Crystal & Case & Functional & ⟨Z*⟩ of Si [e] & ⟨Z*⟩ of Zr [e] & ⟨Z*⟩ of Ce [e] & ⟨Z*⟩ of O [e] \\
\hline
polar orthorhombic (Pca21) ZrO2 with Si on 3.12% of the cation sites and Ce on 3.12% of the cation sites & stress-free, one quasi-random Zr30SiCeO64 cell & r²SCAN+rVV10 & 4.43 & 5.38 & 5.52 & -2.68 \\